DFT results

At the r²SCAN level, SiGe (F-43m) with 6.25% of the Ge atoms replaced by Be (1.5×10²¹ cm⁻³) (ordered alloy, neutral dopants in a periodic supercell, undoped r2SCAN lattice parameters) (remark: the same calculation in HSE06 missed its lab check) shows a change in conductivity effective mass on including SOC (pristine host, rigid-band model, same hole density) of 3 %. According to r2SCAN on r2SCAN+rVV10 geometries, S-site-doped 2H-MoS₂ (P63/mmc) with an atomic ratio N/(S + N) of 1.56% (5.8×10²⁰ cm⁻³) (bulk layered structure, superlattice of neutral dopant atoms, dopant-free r2SCAN+rVV10 cell parameters) (remark: the same calculation in HSE06 missed its lab check) has a change in conductivity effective mass on including SOC (pristine host, rigid-band model, same hole density) of 0.0 %.